Simulation summary

Within r2SCAN shifted to the HSE06 gap, Ra(OH)Br [Pnma] is found to have an energy at which direct absorption first reaches 1 per micrometre of 5.35 eV, a calculated absorption onset energy minus bandgap of 0.07 eV, an energy at which direct absorption first reaches 10 per micrometre of 6.40 eV, a linear absorption coefficient (direct transitions, 589 nm) of 0.00 per μm and a maximum theoretical PV efficiency for a 0.5-micrometer-thick absorber (direct absorption only) of 0.0 %.